DFT-r2SCAN predicts that an additional cobalt atom in the amorphous Zn2SiO4 matrix (mean over the most stable site of each cell) (remark: not checked against measurements; a learned potential made the glass; charge or spin leaves the guest in some cells; inside a band) has an acceptor level (-/0) above E_v of 3.21 eV.